Computed values

SmScSeS2 (Pna21) | r2SCAN | E<sub>f</sub> -2.24 eV per atom
CrTi<sub>23</sub>O<sub>48</sub> (Pmmm) | r2SCAN+U | E<sub>f</sub> -3.24 eV per atom
YBiAlRhO6 (P-1) | r2SCAN | E<sub>f</sub> -2.33 eV per atom
Ti6BN3 (P21/m) | r2SCAN | E<sub>f</sub> -1.37 eV per atom